r2SCAN meta-GGA predicts that the hydrogen–niobium complex (H<sub>i</sub>–Nb<sub>W</sub>) in 2H-tungsten diselenide (2H polytype, at the measured lattice, charge 0, C2v symmetry, local vibrational mode: the 4th highest of 4, mostly of atoms other than the defect's H) (remark: may lie within the host's longitudinal optical band) has a share of the mode's kinetic energy (on a Nb 1.97 Å from the defect's H) of 0.45, a share of the mode's kinetic energy (on a nearby Se, the higher in share of 2 such) of 0.07 and a share of the mode's kinetic energy (on a nearby Se, the lower in share of 2 such) of 0.06. r2SCAN meta-GGA gives the phosphorus–lithium complex (P<sub>N</sub>–Li<sub>Ga</sub>) in wurtzite gallium nitride (P6<sub>3</sub>mc) (charge -2, C3v symmetry, local vibrational mode: the 6th highest of 7, 2-fold degenerate, in a phonon gap) a share of the mode's kinetic energy (on the defect's Li) of 0.24, a share of the mode's kinetic energy (on an N 1.99 Å from the defect's Li, the highest in share of 3 such) of 0.12, a share of the mode's kinetic energy (on an N 1.99 Å from the defect's Li, the 2nd highest in share of 3 such) of 0.12, a share of the mode's kinetic energy (on an N 1.99 Å from the defect's Li, the 3rd highest in share of 3 such) of 0.12, a share of the mode's kinetic energy (on a nearby Ga, the highest in share of 5 such) of 0.04 and a share of the mode's kinetic energy (on a nearby Ga, the 2nd highest in share of 5 such) of 0.04. r2SCAN meta-GGA predicts that Cu on Ga's site next to interstitial Li in zinc-blende GaAs (F-43m) (charge -1, C3v symmetry, local vibrational mode: the highest of 2, mainly a stretch of Cu-Li) has a share of the mode's kinetic energy (on the defect's Li) of 0.88, a share of the mode's kinetic energy (on a Cu 2.40 Å from the defect's Li) of 0.07 and an angle of the motion from a ⟨111⟩ direction (for the defect's Li) of 0 degrees. r2SCAN meta-GGA predicts that the silicon–nitrogen complex (Si<sub>Zn</sub>–N<sub>O</sub>) in wurtzite zinc oxide (P6<sub>3</sub>mc) (charge +1, Cs symmetry, local vibrational mode: the 2nd highest of 10) has a share of the mode's kinetic energy (on the defect's Si) of 0.43, a share of the mode's kinetic energy (on an O 1.69 Å from the defect's Si, the higher in share of 2 such) of 0.29, a share of the mode's kinetic energy (on an O 1.69 Å from the defect's Si, the lower in share of 2 such) of 0.23 and an angle of the motion from the c axis (for the defect's Si) of 86 degrees. r2SCAN meta-GGA gives Hf on Al's site next to interstitial H in theta-Al2O3 (C2/m) (charge -2, Cs symmetry, local vibrational mode: the 3rd highest of 3) a share of the mode's kinetic energy (on the defect's H) of 0.97. r2SCAN meta-GGA predicts that the oxygen–titanium complex (O<sub>i</sub>–Ti<sub>Hf</sub>) in hafnium oxide (Pca2<sub>1</sub>) (charge +2, at a 3-fold site of O, C1 symmetry, local vibrational mode: the highest of 2, mainly a stretch of O-O) has a share of the mode's kinetic energy (on the defect's O with the shorter distance to its nearest O) of 0.50 and a share of the mode's kinetic energy (on an O 1.46 Å from the defect's O) of 0.47. r2SCAN meta-GGA predicts that Mg on Si's site next to Si on C's site in 4H-SiC (P63mc) (4H polytype, charge -1, C3v symmetry, local vibrational mode: the 2nd highest of 4, mostly of atoms other than the defect's Mg, 2-fold degenerate, in a phonon gap) has a share of the mode's kinetic energy (on a Si 2.62 Å from the defect's Mg, the lower in share of 2 such) of 0.04 and a share of the mode's kinetic energy (on the defect's Mg) of 0.03. r2SCAN meta-GGA gives the hydrogen–aluminum complex (H<sub>i</sub>–Al<sub>La</sub>) in hexagonal lanthanum oxide (P-3m1) (charge -1, Cs symmetry, local vibrational mode: the 7th highest of 7, mainly a stretch of O-Al) a share of the mode's kinetic energy (on the defect's Al) of 0.34, a share of the mode's kinetic energy (on an O 1.81 Å from the defect's Al) of 0.31, a share of the mode's kinetic energy (on an O 1.79 Å from the defect's Al, the higher in share of 2 such) of 0.07, a share of the mode's kinetic energy (on an O 1.79 Å from the defect's Al, the lower in share of 2 such) of 0.07, a share of the mode's kinetic energy (on an O 1.78 Å from the defect's Al) of 0.06 and an angle of the motion from the c axis (for the defect's Al) of 1 degrees.